According to LC-ωPBE-D3(BJ)/SMD//B3LYP-D4, Ge–H bond oxidation in Ge(GeH3)2F-H (Ge cluster model) by aqueous HO2⁻ (multistep oxidation in 1 M etchant with 3 extra explicit solvent waters) (remark: this method missed its lab check; the change with temperature is unreliable; ωB97M-V's barriers for Ge and SiGe are far above those from measured etch rates) has a log10 of the Eyring rate per bond in s⁻¹ (80 °C, 1 mol/L of etchant) of -8.2.
At the B2GP-PLYP-D3(BJ)//ωB97X-D3(BJ) level, the gas-phase dissociative electron attachment e⁻ + ScCl3(SMe2) → ScCl3⁻ + Me2S (remark: not checked against measurements) shows a thermochemical threshold energy at 0 K of -0.32 eV.
According to binary-encounter-Bethe (BEB) theory on Hartree-Fock orbitals with an ωB97M-V threshold, gaseous AsH2 (name: arsenic dihydride) (remark: not checked against measurements) has a peak total electron-impact ionization cross section of 5.07 Å² and an electron energy at the peak of the ionization cross section of 55 eV.
At the DFT-r2SCAN level, an O atom (bonded to 3 In; 3.09 Å from the defect) at interstitial H (charge -1; as a hydroxyl; nearest metals In at 2.5 Å, In at 2.6 Å, In at 2.8 Å, In at 2.8 Å and Zn at 3.4 Å) in amorphous In-Ga-Zn oxide (In:Ga:Zn = 10:1:1) (remark: not checked against measurements; a learned potential made the glass; it may ionize in a larger cell; metals trap two of the electrons, and in HSE06 such forms are almost never as stable as charge +1; without the cell's charged background, about 0.2 eV higher per unit of positive charge; with the core hole its sign may differ) shows an initial-state O 1s binding-energy shift (relative to its element's mean in the defect-free film) of 0.24 eV and an initial-state O 1s binding-energy shift (relative to the same atom without the defect) of 0.23 eV.
At the DFT-r2SCAN level, the polar Pca2₁ phase of HfO2 with 3.12 cat.% Ta and N on 1.56% of anion sites (fully relaxed, one Hf31TaO63N SQS, uniform switching through the tetragonal P4_2/nmc structure) (remark: the same calculation in r2SCAN+rVV10 missed its lab check; real films switch at far lower fields) shows an intrinsic coercive field from the path's steepest slope (forward) of 18.2 MV/cm and an intrinsic coercive field from the path's steepest slope (backward) of 19.3 MV/cm.
At the ωB97X-D3(BJ) level, gaseous Cu(OMe) (name: methoxocopper) shows a zero-point energy of 1.107 eV, a lowest harmonic wavenumber of 122 cm-1 and a highest harmonic wavenumber of 3032 cm-1.
According to DFT-r2SCAN, an H atom (neighbours In at 2.44 Å (which has 5 O); nearest O at 2.69 and 2.73 Å; H at 0.760 Å) at an O vacancy holding two H (charge +1; as H2; the missing O was bonded to 1 In and 2 Ga; nearest metals Ga at 1.8 Å, In at 2.1 Å, Ga at 3.0 Å, Ga at 3.0 Å and Ga at 3.2 Å) in a-In-Ga-O (cation ratio In:Ga = 1:1) (remark: not checked against measurements; a learned potential made the glass; it may ionize in a larger cell; this form is never the stable one in HSE06) has an isotropic ¹H hyperfine coupling of -5.2 MHz, a principal ¹H hyperfine value (smallest in size) of 8.5 MHz, a principal ¹H hyperfine value (middle in size) of -11.4 MHz and a principal ¹H hyperfine value (largest in size) of -12.6 MHz.
According to DFT-PBEsol, diffusion of the Cu vacancy along the (112)[1-10] symmetric tilt grain boundary in θ-CuAl2 (remark: not checked against measurements) has a migration barrier (along [1-10]) of 1.48 eV, a migration barrier (along [11-1]) of 1.48 eV, a migration barrier in the easiest direction minus the bulk's of 0.70 eV and a migration barrier in the easiest direction minus the bulk's, plus the segregation energy of -0.12 eV.
According to a collision-limit estimate on PBE0-D3(BJ), the gas-phase reaction GeCl2(OH)2 → GeCl(OH)2 + Cl (remark: not checked against measurements) has a log10 of an upper bound on the high-pressure rate constant in s⁻¹ (200 °C) of -25.2, a log10 of an upper bound on the high-pressure rate constant in s⁻¹ (300 °C) of -17.9 and a log10 of an upper bound on the high-pressure rate constant in s⁻¹ (400 °C) of -12.7.
According to BEEF-vdW on rescaled rev-vdW-DF2 geometries, a single Mo dopant replacing a host atom 3.9 Å under the Pd(100) surface (remark: the same calculation in rev-vdW-DF2 missed its lab check on pure metals) has a substitution energy (Mo taken from solid Mo, Pd returned to solid Pd) of -1.07 eV.
At the DFT-r2SCAN level, (111) cleavage through a layer of substitutional P on Cu sites in Cu (space group Fm-3m) (phosphorus sheet concentration 4.52/nm², equivalent to 1 in every 4 primitive planar cells, neutral supercell, split at an interlayer distance of 2.06 Å and then relaxed, P on the exposed face) shows a Bader charge of P of -0.58 e, a shortest P-Cu distance of 2.525 Å and a height of P above the outermost host atom of 0.02 Å.
According to B3LYP-D4/C-PCM, the second intermediate in the aqueous cleavage of the P-O bond of PO(OH)2-OSi(OH)3 (a cluster model of phosphosilicate glass) by HF with H3O⁺ (3 further explicit waters, etchant at 1 mol/L, its parts already together, associative path; at this point: adduct) has a P-O distance (bond to the leaving group) of 1.763 Å, a P-F distance (new bond) of 1.691 Å and an angle between the new bond and the bond to the leaving group of 172 degrees.
According to r2SCAN+rVV10, the initially bare β-Si3N4(10-10) surface after substitution of 3 Cl for each of 1.5 N atoms per nm² (1.32 nm^2 surface supercell) (remark: a rebuilt layer, which a real surface needn't reach) has a number of broken back bonds in the cell of 3.
At the r2SCAN+rVV10 level, the 180-degree domain wall lying in (010) in ferroelectric Pca21 ZrO2 (tetragonal mode not reversed, polar layers shifted ½ cell, strain ⊥ P: 0% along a, +3% along b) (remark: not checked against measurements) shows a wall energy of 228.1 mJ/m², a barrier for the whole wall to move one step (with oxygen staying in its cation tetrahedron) of 49.5 mJ/m², a field that removes the barrier for the whole wall to move at 0 K (with oxygen staying in its cation tetrahedron) of 3.1 MV/cm, a change in polarization across the wall (with oxygen staying in its cation tetrahedron) of 97.5 μC/cm² and an expansion across the wall of 5 pm.
At the DFT-r2SCAN level, an O atom (bonded to 1 In, 1 Ga and 1 Zn; 3.72 Å from the defect) at interstitial H (charge -1; as H on metal; nearest metals Zn at 1.7 Å, Zn at 1.8 Å, Ga at 3.3 Å, In at 3.5 Å and In at 3.6 Å) in reduced-density amorphous InGaZnO4 (ρ = 5.24 g cm⁻³) (remark: not checked against measurements; a learned potential made the glass; usually not the lowest form at this charge; includes a lasting rearrangement of the glass; without the cell's charged background, about 0.2 eV higher per unit of positive charge; with the core hole its sign may differ) shows an initial-state O 1s binding-energy shift (relative to its element's mean in the defect-free film) of -0.10 eV and an initial-state O 1s binding-energy shift (relative to the same atom without the defect) of -0.01 eV.
According to optB88-vdW//rev-vdW-DF2, ZnI2 (space group I41/acd) (remark: not checked against measurements) has a harmonic enthalpy of formation at 298 K (from solid Zn and I2 gas at 1 bar) of -0.899 eV/atom.
According to rev-vdW-DF2, TiBr4 adsorbed on the Al-terminated (110) surface of γ-TiAl (remark: this method missed its lab check) has an adsorption energy (negative if bound) of -2.39 eV and a formation energy (against Ti(s), HBr(g) and H2(g)) of -7.28 eV.
At the optB88-vdW//r2SCAN+rVV10 level, the reaction Hf(OiPr)4 → Hf(OiPr)3* + OiPr* (Hf(OiPr)4 = tetraisopropoxohafnium) at a full inhibitor layer of acetylacetone (enol) (bound by Hacac → C5H7O2* + ½ H2; 2.7 per nm²), less one molecule per cell, on bare W(110) surface (simulation cell cross-section 1.48 nm²) (remark: not checked against measurements) shows a reaction energy (from the separated reactants to the adsorbed products) of -1.51 eV.
According to DFT-r2SCAN, an O atom (bonded to 3 In and 1 Ga; to 2 In and 1 Ga without the defect; 3.59 Å from the defect) at interstitial H (charge +1; as a hydroxyl; nearest metals Ga at 2.3 Å, In at 2.6 Å, In at 2.8 Å, In at 3.0 Å and In at 3.0 Å) in a-In-Ga-O (cation ratio In:Ga = 3:1) (remark: such values missed their lab check; a learned potential made the glass; the sign means little, as η is near 1) has a quadrupole coupling C_Q of ¹⁷O of 2.62 MHz and a field-gradient asymmetry η of 0.91.
According to RPBE//rev-vdW-DF2, breakdown of Ti(C6H6)(NH2) already adsorbed on N/Ti-terminated TiN(100) into Ti(C6H6)* and NH2* (remark: this method puts whole depositions too far uphill) has a reaction energy (each species adsorbed separately) of 1.07 eV.
According to ωB97M-V//r2SCAN+rVV10, AlCl3/Ge(100)-(2×1)-Cl (one Cl bonded to each dimer atom) (adsorbed without dissociation, 0.78/nm²) (remark: not checked against measurements; counts from the monomer, though the vapour can be largely dimers) has an adsorption energy (negative if bound) of -1.05 eV.
At the a collision-limit estimate on CCSD(T)//PBE0-D3(BJ) level, the gas-phase reaction GaEtCl2 → GaEtCl + Cl (remark: not checked against measurements) shows a log10 of an upper bound on the high-pressure rate constant in s⁻¹ (200 °C) of -29.3, a log10 of an upper bound on the high-pressure rate constant in s⁻¹ (300 °C) of -21.1 and a log10 of an upper bound on the high-pressure rate constant in s⁻¹ (400 °C) of -15.4.
At the transition-state theory on ωB97M-V//PBE0-D3(BJ) level, the gas-phase reaction Nb(OEt)5 → NbH(OEt)4 + MeCHO (remark: not checked against measurements; the saddle lies below the separated products) shows a log10 of the high-pressure rate constant in s⁻¹ (200 °C) of -5.2, a log10 of the high-pressure rate constant in s⁻¹ (300 °C) of -2.0 and a log10 of the high-pressure rate constant in s⁻¹ (400 °C) of 0.3.
According to DFT-PBEsol, Pca2₁ ZrO2 with 6.25% Gd on cation sites, compensated by vacancies on 1.56% of O sites (in-plane lattice fixed to the polar phase's (111) plane at -2% biaxial strain, most stable orientation of this phase, one Zr30Gd2O63 special quasirandom structure) (remark: not checked against measurements; the polar phase is strongly distorted; the best-oriented polar phase is strongly distorted) has an energy relative to the polar Pca21 film of 0.0 meV per formula unit.
At the HSE06 at r2SCAN's lattice level, a H(i)-Sc(Hf) pair in ordered Hf0.5Zr0.5O2 (space group Pc) (polar orthorhombic phase, Hf and Zr in alternate (001) planes, charge +1, C1 symmetry, local vibrational mode: the 3rd highest of 3, a bend or wag of H across its bond to O) (remark: may lie within the host's longitudinal optical band) shows a harmonic wavenumber of 834 cm-1.
At the harmonic transition-state theory on rev-vdW-DF2 level, BH3(ads) → BH2(ads) + H(ads) on Mo(110) at an O precoverage of 10.7 nm⁻² (cell cross-section 1.12 nm^2) (remark: this method missed its lab check on clean surfaces' barriers; the layer has a lower arrangement that the search missed; the barrier may be far too high, as the path may not begin at the reactant's lowest pose; the layer rearranges into a higher form than its reference, and a lower one may exist; the barrier may be too low, as DFT didn't follow the whole path) shows a log10 of the forward rate constant in s⁻¹ (200 °C) of 5.5, a log10 of the forward rate constant in s⁻¹ (300 °C) of 6.8 and a log10 of the forward rate constant in s⁻¹ (400 °C) of 7.7.
According to PBE0-D3(BJ)//ωB97X-D3(BJ), the gas-phase CrO2Cl2 + Zn(C2H5)2 ligand-exchange product complex before dissociation into CrO2(C2H5)Cl and Zn(C2H5)Cl (spin multiplicity 1) (remark: not checked against measurements) has an enthalpy at 298 K relative to the separated reactants of -135.3 kJ/mol.
According to binary-encounter-Bethe (BEB) theory on Hartree-Fock orbitals with an ωB97M-V threshold, gaseous Mo(acac)2 (name: bis(acetylacetonato)molybdenum) (remark: not checked against measurements; Hartree-Fock's electronic state may differ from DFT's) has a total electron-impact ionization cross section at 50 eV of 30.0 Å², a total electron-impact ionization cross section at 70 eV of 32.5 Å², a total electron-impact ionization cross section at 100 eV of 32.4 Å², a total electron-impact ionization cross section at 200 eV of 26.6 Å², a total electron-impact ionization cross section at 500 eV of 16.0 Å² and a total electron-impact ionization cross section at 1000 eV of 9.81 Å².
According to r2SCAN+rVV10, pyridine adsorbed on bare Si0.5Ge0.5(100), with buckled dimers (p(2×2)) (coverage 0.82 per nm², intact) (remark: one random arrangement of the alloy) has a deformation energy of the surface of 0.26 eV, a deformation energy of the adsorbate of 0.05 eV, an interaction energy of the deformed adsorbate and surface of -2.26 eV and a nonlocal dispersion term of the adsorption energy of -0.31 eV.
According to LAK on r2SCAN geometries, a Zn atom (bonded to 4 O; 3.56 Å from the defect) at an O vacancy (charge +2; the missing O was bonded to 2 Ga and 2 Zn; nearest metals Zn at 2.4 Å, Ga at 2.4 Å, Zn at 2.5 Å, Ga at 3.0 Å and Zn at 3.1 Å) in non-crystalline In–Ga–Zn oxide with [In]:[Ga]:[Zn] = 1:3:6 (remark: such values missed their lab check; a learned potential made the glass; the sign means little, as η is near 1) has a quadrupole coupling C_Q of ⁶⁷Zn of 21.0 MHz.
At the binary-encounter-Bethe (BEB) theory on Hartree-Fock orbitals with an ωB97M-V threshold level, gaseous IrCl(CO)2 (name: dicarbonylchloroiridium) (remark: not checked against measurements; Hartree-Fock's electronic state may differ from DFT's) shows a peak total electron-impact ionization cross section of 13.1 Å² and an electron energy at the peak of the ionization cross section of 84 eV.
At the scalar-relativistic ωB97M-V level, a two-atom system of uncharged P and Sb in free space (lowest-lying state found, central collision (b = 0), energy in the centre-of-mass frame) (remark: not checked against measurements) shows a distance of closest approach (at 1 eV) of 1.750 Å, a distance of closest approach (at 3 eV) of 1.689 Å, a distance of closest approach (at 10 eV) of 1.552 Å, a distance of closest approach (at 30 eV) of 1.345 Å, a distance of closest approach (at 100 eV) of 1.054 Å and a distance of closest approach (at 300 eV) of 0.806 Å.